Calculated properties

Au (Fm-3m), Al on Au's site at the coherent twin boundary on (111) | r²SCAN (VASP) (remark: not checked against measurements) | E$_{seg}$ at the site nearest the fault plane, negative for binding: -0.016 eV
Si at one N site 2.1 Å deep in the TiN(100) slab | RPBE on rescaled rev-vdW-DF2 geometries (remark: the same calculation in rev-vdW-DF2 missed its lab check on pure metals; reference state: run without spin, though it may be magnetic) | ΔE$_{seg}$ (this site minus the equivalent site at 4.3 Å depth): -0.23 eV
BP (F-43m), As on B's site at the coherent twin boundary on (111), a rotation twin, charge 0 | r²SCAN (VASP) (remark: not checked against measurements) | E$_{seg}$ at the site nearest the fault plane, negative for binding: 0.181 eV | E$_{seg}$ at the most stable site near the fault, negative for binding: -0.038 eV | change in the fault energy per 1% of sites (of the B sites, estimated for a dilute random solution): 9.2 mJ/m²
CSi (#186), H_i at the (0001) quadruple Shockley-type stacking fault (4,4), 4H, Zhdanov sequence towards the Si face, q = +1 | PBEsol on rescaled r²SCAN geometries (VASP) (remark: not checked against measurements; a relaxation didn't converge; uncertain by about 0.01 eV from the potential step across the fault) | segregation energy E$_{fault}$ − E$_{far}$ for the lowest site near the polar fault's middle, with E$_{far}$ taken on the side where the guest's energy is lower: 0.067 eV
Pt (#225), calcium on a platinum site at a coherent twin boundary (CTB) on (111) | PBEsol on r²SCAN geometries (remark: not checked against measurements) | E$_{seg}$ at the site nearest the fault plane, negative for binding: -0.063 eV | E$_{seg}$ at the most stable site near the fault, negative for binding: -0.139 eV